formula	system	method	remark	result
SiO2 (amorphous, dried, strained and exposed Si, free OH: 1.4/nm²)	C atom (in C3H8N; bonded to 2 H, N and C; one of 2 alike) of reacted Hf(NEtMe)4 (split into C6H16HfN2 (on O and Si) and 2 × C3H8N (on Si)), coverage 0.69 per nm²	r2SCAN ΔSCF on r2SCAN+rVV10 geometries	its lab check passed, but had no case like this; one small patch, and a learned potential made the glass; the surface is metastable, as it has a lower form; other products may be lower	core-level C 1s binding energy (from the vacuum level of the adsorbate-free surface, calibrated to one measured line) 291.11 eV
bare Ru(0001)	C atom (bonded to 3 H and N, and to Ru of the surface; one of 2 alike) of intact adsorbed Ta(NMe2)5, coverage 0.99 per nm²	RPBE ΔSCF on r2SCAN+rVV10 geometries	its lab check passed, but had no case like this; at best metastable, as a reacted form is lower	core-level C 1s binding energy (from the Fermi level, calibrated to one measured line) 285.11 eV
hydroxylated monoclinic HfO2(001) surface (7.6 bridging OH/nm²)	C atom (in C2H3O2; bonded to 3 H and C) of reacted acetic acid (split into C2H3O2 (on Hf) and H (on O)), coverage 0.95 per nm²	PBEsol ΔSCF on r2SCAN+rVV10 geometries	its lab check passed, but had no case like this; other products may be lower	core-level C 1s binding energy (from the vacuum level of the adsorbate-free surface, calibrated to one measured line) 290.13 eV
clean Mo(110)	C atom (bonded to H and 2 C, and to 3 Mo of the surface) of intact adsorbed HfCp2Me2, coverage 0.89 per nm²	r2SCAN ΔSCF on r2SCAN+rVV10 geometries	its lab check passed, but had no case like this; partly dissociated, with a bond stretched by over 18%; at best metastable, as a reacted form is lower	core-level C 1s binding energy (from the Fermi level, calibrated to one measured line) 284.86 eV
OH-terminated amorphous Al2O3 (7.2 OH nm⁻²)	C atom (in C6H19AlN3; bonded to 3 H and N; C-N 1.45 Å; one of 4 alike) of reacted Al(NMe2)3 (turned into C6H19AlN3 (with H from the slab, on Al and O)), coverage 0.90 per nm²	r2SCAN ΔSCF on r2SCAN+rVV10 geometries	its lab check passed, but had no case like this; one small patch, and a learned potential made the glass; the surface is metastable, as it has a lower form; other products may be lower	core-level C 1s binding energy (from the vacuum level of the adsorbate-free surface, calibrated to one measured line) 291.20 eV
hydrogen-terminated silicon (110) with one hydrogen atom on each outermost silicon atom	C atom (in C3H9Si; bonded to 3 H and Si; one of 3 alike) of the adsorbed product of the step Si-H* + SiMe3(NMe2) → Si-SiMe3* + HNMe2, coverage 0.80 per nm²	PBEsol ΔSCF on r2SCAN+rVV10 geometries	its lab check passed, but had no case like this; the product may have lower forms	core-level C 1s binding energy (from the vacuum level of the adsorbate-free surface, calibrated to one measured line) 288.74 eV
Ir(111)-(2×2)-O (θ = 1/4, fcc sites)	C atom (in C4H10Al; bonded to 2 H, C and Al) of reacted AlEt3 (split into C4H10Al (on Ir and O) and C2H5 (on O)), coverage 0.98 per nm²	PBEsol ΔSCF on r2SCAN+rVV10 geometries	its lab check passed, but had no case like this; other products may be lower	core-level C 1s binding energy (from the Fermi level, calibrated to one measured line) 283.22 eV
clean RuAl(110) surface	C atom (in CO; bonded to O, and to 2 Ru of the surface) of reacted W(CO)6 (split into C4O4W (on Al and Ru) and 2 × CO (on Ru)), coverage 1.00 per nm²	r2SCAN ΔSCF on r2SCAN+rVV10 geometries	its lab check passed, but had no case like this; other products may be lower	core-level C 1s binding energy (from the Fermi level, calibrated to one measured line) 285.72 eV
bare, unpassivated amorphous InGaZnO4	C atom (bonded to H, 2 C and Hf; one of 5 alike) of intact adsorbed HfCp(NMe2)3, coverage 0.86 per nm²	PBEsol ΔSCF on r2SCAN+rVV10 geometries	its lab check passed, but had no case like this; one small patch, and a learned potential made the glass	core-level C 1s binding energy (from the vacuum level of the adsorbate-free surface, calibrated to one measured line) 290.76 eV
bare WC(0001), ending in W	surface C atom (bonded to 6 W; 1.4 Å below the surface's top heavy atom; one of 12 alike)	PBEsol ΔSCF on r2SCAN+rVV10 geometries	its lab check passed, but had no case like this; the slab is probably too thin, so it may be 0.4 eV off	core-level C 1s binding energy (from the Fermi level, calibrated to one measured line) 283.67 eV; core-level C 1s binding-energy shift (relative to the substrate's own line) 0.66 eV
bare cubic TaN(100), distorted	C atom (bonded to H, C and N, and to Ta of the surface; one of 2 alike) of intact adsorbed pyridine, coverage 0.65 per nm²	r2SCAN ΔSCF on r2SCAN+rVV10 geometries	its lab check passed, but had no case like this; the thin slab distorts; the surface is metastable, as it has a lower form; the slab is probably too thin, so it may be 0.4 eV off	core-level C 1s binding energy (from the Fermi level, calibrated to one measured line) 285.36 eV